Simulation summary

With r2SCAN+rVV10, we obtain for the reaction O-[C3H9Si]* + AlMe3 → O-AlMe2* + [C3H9Si]Me (AlMe3 = trimethylaluminium) at a full inhibitor layer of (dimethylamino)trimethylsilane (bound by SiMe3(NMe2) + H* → SiC3H9* + C2H7N; 2.8 per nm²) on amorphous SiO2 with 4.1 OH per nm² (1.45 nm² cell) (remark: one patch of a glass that a learned potential made; the slab has a lower form) a Bader net atomic charge of the reacting O at the saddle point of -1.71 e, a Bader net atomic charge of the reacting Si at the saddle point of 2.87 e, a Bader net atomic charge of the reacting Al at the saddle point of 2.43 e and a Bader net atomic charge of the reacting C at the saddle point of -0.71 e.

Calculations on the reaction O-[C3H9Si]* + MoCl5 → O-MoCl4* + [C3H9Si]Cl at a full inhibitor layer of (dimethylamino)trimethylsilane (bound by SiMe3(NMe2) + H* → SiC3H9* + C2H7N; 2.5 per nm²), less one molecule per cell, on amorphous HfO2 with 6.7 OH per 100 Å² of surface (1.19 nm² cell) with r2SCAN+rVV10 (remark: one patch of a glass that a learned potential made; other bonds change too) yield a Bader net atomic charge of the reacting O at the saddle point of -1.06 e, a Bader net atomic charge of the reacting Si at the saddle point of 2.90 e, a Bader net atomic charge of the reacting Mo at the saddle point of 2.22 e and a Bader net atomic charge of the reacting Cl at the saddle point of -0.65 e.

Calculations on the reaction O-H* + MoO2Br2 → O-MoO2Br* + HBr at a full inhibitor layer of acetic acid (bound by AcOH + OH* → C2H3O2* + H2O; 5.4 per nm²) on amorphous Al2O3 with 7.2 OH per 100 Å² of surface (1.11 nm² cell) with r2SCAN+rVV10 (remark: one patch of a glass that a learned potential made; the reference layer relaxed to a lower form; the slab has a lower form) yield a Bader net atomic charge of the reacting O at the saddle point of -1.33 e, a Bader net atomic charge of the reacting H at the saddle point of 0.39 e, a Bader net atomic charge of the reacting Mo at the saddle point of 2.58 e and a Bader net atomic charge of the reacting Br at the saddle point of -0.48 e.